Within GGA-PBE, the point defect W_{Re} in hexagonal ReB2 (site fraction 1/8) is found to have a DOS within ~0.4 eV of EF of 0.238 states/eV per atom.